Computed values

According to MACE-MPA-0 (machine-learned potential), Zr$_3$La$_4$O$_{12}$ in R$\bar{3}$, rhombohedral has a shear modulus (Hill average) of 66.95 GPa, a Young's modulus (Hill average) of 172.5 GPa, an elastic constant C11 of 277.8 GPa, an elastic constant C12 of 132.6 GPa, an elastic constant C13 of 86.69 GPa and an elastic constant C33 of 145.1 GPa.